Computed values

Pd₅PbBi (space group Cm, monoclinic) by DFT-LDA -> bulk modulus B0 159 GPa
indium (In) (space group Cmcm, orthorhombic) by r2SCAN+rVV10 -> enthalpy of formation 0.01 eV per atom
Sc₅CoGa₂(100) surface (space group Pbam, orthorhombic) by r²SCAN -> CH₄ adsorption energy ΔE_ads in the molecular state from r2SCAN -0.19 eV
CsSiAsTe (space group P1̄, triclinic) by HSE -> theoretical minimum direct energy gap 1.84 eV, theoretical band gap with SOC 1.47 eV
Ta₁₄S₂₉ (space group P1, triclinic) by r2SCAN+rVV10 -> E_exf per unit area 14.7 meV/Å²
GdSc22TiTe12S24 (space group Pm) by HSE -> theoretical energy gap 1.50 eV
LiCuAl (space group P3̄m1, trigonal) by r²SCAN -> density 4.08 g/cc, energy above the lowest-energy combination of other phases 66 meV per atom, crystal binding energy relative to isolated atoms 3.19 eV per atom, DOS(EF) 0.22 per eV per atom
TcB3O8 (space group Pna21) by r2SCAN+rVV10 -> total magnetic moment per atom 0.00 μ_B/atom
Be2GaPN4 (space group I-42m), (112) surface by r²SCAN (remark: may be polar) -> surface formation energy 2.66 J m-2
tetragonal zirconium dioxide by r²SCAN -> EST(h⁺) 0.48 eV, single-particle level of the hole polaron measured from the VBM 1.83 eV
lanthanum niobate (LaNbO₄) (space group I4₁/amd, tetragonal) by the RPA on two polymorphs (on r2SCAN's orbitals) -> RPA energy relative to the other polymorph 95 meV per atom
CaNd₂Os₃Si₉ (space group Fmm2, orthorhombic) by r²SCAN -> shear modulus 58 GPa, E 151 GPa